Relaxed structures from a DFT study of the aqueous cleavage of the Si-N bond of SiH(OH)2-NHSiH3 (a cluster model of silicon nitride) by HF with H3O⁺; 3 further explicit waters, its parts already together

They can include metastable forms and fragments. Learned potentials proposed many of the starting structures.

The reactants' complex (1 F, 17 H, 1 N, 6 O and 2 Si atoms, charge +1, singlet), relaxed in B3LYP-D4 in a continuum of water:
27
pbc="F F F"
O 0.26 2.066 -0.348
Si -1.134 1.888 0.447
O -1.092 1.308 1.947
N -2.096 0.671 -0.568
Si -2.021 0.862 -2.397
F -1.109 -1.906 -0.115
O 0.835 -1.893 -1.446
O 2.129 0.178 -0.426
O -0.17 -1.09 2.367
O 2.582 -0.671 2.109
H 0.974 1.366 -0.377
H -1.894 3.138 0.391
H -0.722 0.386 2.153
H -1.775 -0.3 -0.334
H -3.134 0.058 -2.934
H -0.7 0.351 -2.796
H -2.184 2.304 -2.659
H -0.2 -1.935 -0.736
H -3.08 0.689 -0.258
H 1.361 -2.7 -1.321
H 1.394 -1.131 -1.107
H 2.948 0.455 -0.867
H 2.386 -0.093 0.493
H -0.461 -1.534 1.545
H 0.809 -1.024 2.297
H 3.182 -1.429 2.197
H 2.91 -0.013 2.743
